First-principles data

When intermetallic Sc2Mn3Al in C2 is calculated with r²SCAN, the density is 4.42 g/cm³, the energy above competing phases is 11 meV/atom, the cohesive energy is 3.82 eV/atom and the states at Fermi level is 0.97 per eV per atom. We ran r²SCAN on Nb2Se2S in P21/m and found that its density is 6.24 g/cm³, its energy above competing phases is 50 meV/atom, its cohesive energy is 5.27 eV/atom and its states at Fermi level is 0.46 per eV per atom. We ran r²SCAN on CaCo12B6 in R-3m (no spin) and found that its density is 7.37 g/cm³, its cohesive energy is 5.17 eV/atom and its states at Fermi level is 1.213 per eV per atom. When intermetallic NbMo5 in Cmmm is calculated with r²SCAN, the density is 9.92 g/cm³, the energy above competing phases is 0 meV/atom, the cohesive energy is 5.83 eV/atom and the states at Fermi level is 0.49 per eV per atom. We ran r²SCAN on CsNaCdS2 (cesium sodium cadmium sulfide) in I-4m2 and found that its density is 3.93 g/cm³, its energy above competing phases is 6 meV/atom and its cohesive energy is 2.90 eV/atom. We ran r²SCAN on ZnIrF6 in R-3 and found that its density is 6.21 g/cm³, its energy above competing phases is -54 meV/atom and its cohesive energy is 3.75 eV/atom. When O-phase Ti2NbAl is calculated with r²SCAN, the density is 5.34 g/cm³, the energy above competing phases is -11 meV/atom, the cohesive energy is 5.15 eV/atom and the states at Fermi level is 0.70 per eV per atom. We ran r²SCAN on intermetallic LaCdAl in C2/m and found that its density is 5.98 g/cm³, its energy above competing phases is 9 meV/atom and its states at Fermi level is 0.47 per eV per atom. We ran r²SCAN on Pd20Au3Ge6 in Fm-3m and found that its density is 11.37 g/cm³, its cohesive energy is 4.30 eV/atom and its states at Fermi level is 0.38 per eV per atom. When Sn5Se7 (tin selenide) in C2/m is calculated with r2SCAN+rVV10, the density is 5.91 g/cm³, the energy above competing phases is 27 meV/atom, the cohesive energy is 3.43 eV/atom and the states at Fermi level is 0.19 per eV per atom. We ran r²SCAN on CaMn6GaGe5 (calcium manganese gallium germanide) in P-6m2 and found that its density is 6.52 g/cm³, its energy above competing phases is 69 meV/atom, its cohesive energy is 3.60 eV/atom and its states at Fermi level is 0.42 per eV per atom. When RbTlGeS3 in C2/m is calculated with r2SCAN+rVV10, the density is 4.49 g/cm³, the energy above competing phases is -7 meV/atom and the cohesive energy is 3.57 eV/atom. When BaCo5As3 (barium cobalt arsenide) in Cmcm is calculated with r²SCAN, the density is 7.69 g/cm³, the energy above competing phases is 92 meV/atom, the cohesive energy is 4.11 eV/atom and the states at Fermi level is 0.50 per eV per atom. We ran r²SCAN on intermetallic Ti2Be17 in R-3m and found that its density is 2.48 g/cm³, its energy above competing phases is -36 meV/atom, its cohesive energy is 4.10 eV/atom and its states at Fermi level is 0.19 per eV per atom. As measured, Ti2Be17 (R-3m) has a density of 2.46 g/cm³ (rhombohedral, X-ray density). When Ba2Ru3O10 in C2/m is calculated with r²SCAN, the density is 5.74 g/cm³, the energy above competing phases is 61 meV/atom and the cohesive energy is 5.09 eV/atom. When Tl2MnSiTe4 in I-42m is calculated with r2SCAN+rVV10, the density is 6.71 g/cm³, the energy above competing phases is -17 meV/atom and the cohesive energy is 3.21 eV/atom. We ran r²SCAN on Mg2WO5 in C2/c and found that its density is 5.91 g/cm³ and its cohesive energy is 5.87 eV/atom. Measurements on Mg2WO5 (monoclinic) find a density of 5.6 g/cm³. We ran r²SCAN on intermetallic Fe3Al3Sn2 in P-1 and found that its density is 6.48 g/cm³, its energy above competing phases is 244 meV/atom, its cohesive energy is 3.85 eV/atom and its states at Fermi level is 0.34 per eV per atom. We ran r²SCAN on intermetallic Mg14AlBi in P-6m2 and found that its density is 2.66 g/cm³, its energy above competing phases is 47 meV/atom, its cohesive energy is 1.87 eV/atom and its states at Fermi level is 0.35 per eV per atom. We ran r²SCAN on Ba3AlO5 in I4/mcm and found that its density is 5.65 g/cm³, its energy above competing phases is 55 meV/atom, its cohesive energy is 5.50 eV/atom and its states at Fermi level is 0.51 per eV per atom. We ran r²SCAN on Ba5OS4 in I4 and found that its density is 4.45 g/cm³, its energy above competing phases is 60 meV/atom and its cohesive energy is 4.92 eV/atom. When Ca2NiSi in R3m is calculated with r²SCAN, the density is 2.63 g/cm³, the energy above competing phases is 17 meV/atom, the cohesive energy is 3.84 eV/atom and the states at Fermi level is 0.60 per eV per atom. When intermetallic MgCu4In in F-43m is calculated with r²SCAN, the density is 7.66 g/cm³, the energy above competing phases is -22 meV/atom, the cohesive energy is 3.40 eV/atom and the states at Fermi level is 0.43 per eV per atom. When CaNiBN in P4/nmm is calculated with r²SCAN, the density is 4.40 g/cm³, the energy above competing phases is -55 meV/atom and the states at Fermi level is 0.12 per eV per atom. When CaNiBN (P4/nmm) is measured, the density is 4.309 g/cm³ (tetragonal, from X-ray cell).